Simulation summary

| compound | space group | system | theory | remark | result |
|---|---|---|---|---|---|
| rock-salt TiN | Fm-3m | - | AM05 | - | density of states within about 0.2 eV of the Fermi level 0.413 states/eV per atom; mean Fermi velocity 7.226 10⁵ m/s |
| AgLi2(11-20) | #160 | 7.4 Å thick layer | DFT (PBE) | - | density of states within about 0.2 eV of the Fermi level 0.432 states/eV per atom |
| AgCuSn | - | slab cut parallel to the (001) plane, approximately 13 Å thick | DFT (PBE) | - | density of states within about 0.2 eV of the Fermi level 0.453 states/eV per atom |
| CoNiSi(100) | #31 | 7.4 Å thick layer | r2SCAN meta-GGA | - | density of states within about 0.2 eV of the Fermi level 1.022 states/eV per atom |
| TaV4 | - | slab cut parallel to the (110) plane, ≈8-Å-thick layer, film plane {321} in the underlying cubic frame, outermost V exchanged for Nb | DFT (PBE) | - | density of states within about 0.2 eV of the Fermi level 1.359 states/eV per atom |
| Al5Cu4Fe(101) | #123 | 5.7 Å thick layer | DFT (PBEsol) | doubtful | density of states within about 0.2 eV of the Fermi level 0.573 states/eV per atom |
| rock-salt CHf(110) | - | 8.1 Å thick layer | DFT (PBE) | - | density of states within about 0.2 eV of the Fermi level 0.416 states/eV per atom |
| CoNiGeSi | P21/m | (010) surface, 9.8 Å film | DFT (PBEsol) | - | density of states within about 0.2 eV of the Fermi level 0.473 states/eV per atom |
| Ag | - | slab cut parallel to the (0001) plane, approximately 12 Å thick | BLYP | doubtful | density of states within about 0.2 eV of the Fermi level 0.273 states/eV per atom |
| Hf2ZrTiN4 | C2/m | (010) surface, 4.7 Å film | DFT (PBEsol) | doubtful: the cell isn't fully relaxed | density of states within about 0.2 eV of the Fermi level 0.558 states/eV per atom |
| CaNiPI | R3m | - | DFT (PBE) | - | density of states within about 0.2 eV of the Fermi level 0.812 states/eV per atom; spin polarisation near the Fermi level 5.02 %; largest spin moment on one atom 0.307 μB |
| RuNiSi | P-62m | - | r2SCAN meta-GGA | - | density of states within about 0.2 eV of the Fermi level 1.020 states/eV per atom |
| CoHfNiSi2 | #12 | - | WC | - | density of states within about 0.2 eV of the Fermi level 0.715 states/eV per atom |
| Hg2In | I4/mmm | (100) surface, 9.2 Å film | PBE+D3 | - | density of states within about 0.2 eV of the Fermi level 0.381 states/eV per atom |
| B8FeMn(110) | #10 | 5.0 Å thick layer | DFT-LDA | - | density of states within about 0.2 eV of the Fermi level 0.231 states/eV per atom; spin polarisation near the Fermi level 2.32 %; largest spin moment on one atom 0.547 μB |
| δ-NW(11-20) | #187 | 5.7 Å thick layer | DFT (PBEsol) | doubtful | density of states within about 0.2 eV of the Fermi level 0.364 states/eV per atom |
| MgZr3(111) | #221 | 7.7 Å thick layer | DFT (PBEsol) | - | density of states within about 0.2 eV of the Fermi level 1.643 states/eV per atom |
| Ni3Pt2 | - | slab cut parallel to the (100) plane, ≈8-Å-thick layer, film plane {211} in the underlying cubic frame, outermost Pt exchanged for Au | DFT (PBE) | - | density of states within about 0.2 eV of the Fermi level 1.584 states/eV per atom; spin polarisation near the Fermi level -76.65 %; largest spin moment on one atom 0.832 μB |
| Ni(111) | - | 4.0 Å thick layer | DFT (PBE) | - | density of states within about 0.2 eV of the Fermi level 1.773 states/eV per atom; spin polarisation near the Fermi level -80.89 %; largest spin moment on one atom 0.716 μB |
| Re(10-10) | #194 | 9.6 Å thick layer | DFT (PBEsol) | - | density of states within about 0.2 eV of the Fermi level 0.881 states/eV per atom |
| B2S2Te | #164 | two-dimensional structure, 2L | DFT-LDA | doubtful: differences from other cells or methods may come from unequal k-meshes, smearings or other settings | density of states within about 0.2 eV of the Fermi level 0.300 states/eV per atom |
| GeSiW | - | slab cut parallel to the (110) plane, thickness ≈ 12 Å, C substituted for the outermost Ge | DFT (PBE) | - | density of states within about 0.2 eV of the Fermi level 0.488 states/eV per atom |
| bcc In(110) | - | 13.4 Å thick layer | DFT (PBE) | doubtful | density of states within about 0.2 eV of the Fermi level 0.532 states/eV per atom |
| B2ScV(010) | #11 | 7.6 Å thick layer | r2SCAN+rVV10 | - | density of states within about 0.2 eV of the Fermi level 0.661 states/eV per atom |